Computed values

Within BEEF-vdW on rescaled rev-vdW-DF2 geometries, O in place of one Rh atom 0.7 Å below the stepped Rh(211) surface (O relaxes off the site) (remark: the same calculation in rev-vdW-DF2 missed its lab check on pure metals; metastable, as the impurity lies lower away from the site) is found to have a reaction energy for substituting O for Rh, consuming H₂O(g) and releasing H₂(g) and Rh(s) of 1.74 eV and an energy change on moving the impurity to this site from an equivalent site 4.5 Å below the surface of -1.87 eV.

Within rev-vdW-DF2, Si in place of one Mo atom 1.7 Å below the Si-terminated hexagonal MoSi2(10-11) surface (Si relaxes off the site) (remark: this method missed its lab check on pure metals) is found to have a ΔE_sub (Si from Si(s), Mo to Mo(s)) of 1.95 eV and an energy change on moving the impurity to this site from an equivalent site 4.6 Å below the surface of -2.17 eV.

Sn_Mo in Mo(100) (site depth 1.4 Å) was studied in rev-vdW-DF2 (remark: this method missed its lab check on pure metals), where its formation energy of substitutional Sn on the Mo site (relative to bulk solid α-Sn and Mo) equals 0.45 eV and its energy change on moving the impurity to this site from an equivalent site 4.6 Å below the surface equals -0.60 eV.

Within r²SCAN+rVV10 on rescaled rev-vdW-DF2 geometries, one titanium atom replacing a host atom in the outermost atomic plane of the stepped (101̄5) face of ruthenium (remark: the same calculation in rev-vdW-DF2 missed its lab check on pure metals) is found to have a ΔE_sub (Ti from Ti(s), Ru to Ru(s)) of -1.73 eV and an energy change on moving the impurity to this site from an equivalent site 3.9 Å below the surface of -0.43 eV.

Within r²SCAN+rVV10 on rescaled rev-vdW-DF2 geometries, Br substituting for one Ni atom at a depth of 4.2 Å in Al/Ni-terminated NiAl(110) (remark: the same calculation in rev-vdW-DF2 missed its lab check on pure metals) is found to have a substitutional defect formation energy E_f (Br source: gaseous HBr − ½ H₂, Ni sink: ferromagnetic solid Ni) of 5.47 eV.

Mo in place of one Si atom 6.1 Å below the Si-terminated CoSi2(111) surface was studied in BEEF-vdW on rescaled rev-vdW-DF2 geometries (remark: the same calculation in rev-vdW-DF2 missed its lab check on pure metals; the thin clean slab is slightly more stable with its upper planes slid), where its ΔE_sub (Mo from Mo(s), Si to Si(s)) equals 0.57 eV.

Within RPBE on rescaled rev-vdW-DF2 geometries, stepped Ir(211) with one Ir atom at a depth of 2.2 Å replaced by Ge (remark: the same calculation in rev-vdW-DF2 missed its lab check on pure metals) is found to have a ΔE_sub (Ge from Ge(s), Ir to Ir(s)) of 0.13 eV and an energy change on moving the impurity to this site from an equivalent site 4.6 Å below the surface of -0.46 eV.

substitutional P at the Al site 2.2 Å below the Al/Ir-terminated IrAl(110) surface was studied in BEEF-vdW on rescaled rev-vdW-DF2 geometries (remark: the same calculation in rev-vdW-DF2 missed its lab check on pure metals), where its ΔE for host + PH₃(g) → host with P in place of one Al + 3/2 H₂(g) + Al(s) equals 1.87 eV and its energy change on moving the impurity to this site from an equivalent site 4.4 Å below the surface equals -0.76 eV.

Ni-terminated δ-Ni₂Si(100) with Al substituted for one Si atom 3.5 Å below the surface (axes b < a < c) was studied in rev-vdW-DF2 (remark: this method missed its lab check on pure metals; the clean slab may be magnetic), where its ΔE_sub (Al from Al(s), Si to Si(s)) equals 0.12 eV.

F substituting for one Rh atom at a depth of 0.2 Å in Al/Rh-terminated RhAl(110) (F relaxes off the site) was studied in RPBE on rescaled rev-vdW-DF2 geometries (remark: the same calculation in rev-vdW-DF2 missed its lab check on pure metals), where its E_f(F_Rh) vs. HF(g) − 0.5 H₂(g) and solid Rh equals 0.75 eV and its energy change on moving the impurity to this site from an equivalent site 4.3 Å below the surface equals -2.69 eV.

Within rev-vdW-DF2, O in place of one Ti atom in the top plane of the Si/Ti-terminated C54-TiSi2(131) surface (axes a < b < c, O relaxes off the site) (remark: this method missed its lab check on pure metals; metastable, as the impurity lies lower away from the site) is found to have a reaction energy for substituting O for Ti, consuming H₂O(g) and releasing H₂(g) and Ti(s) of 0.48 eV and an energy change on moving the impurity to this site from an equivalent site 4.6 Å below the surface of -2.80 eV.

Within RPBE on rescaled rev-vdW-DF2 geometries, substitutional Mo at the Ni site 0.1 Å below the Ni/Si-terminated NiSi(010) surface (axes b < a < c) (remark: the same calculation in rev-vdW-DF2 missed its lab check on pure metals) is found to have a ΔE for host + Mo(s) → host with Mo replacing one Ni + Ni(s, ferromagnetic) of 1.29 eV and an energy change on moving the impurity to this site from an equivalent site 5.0 Å below the surface of -0.26 eV.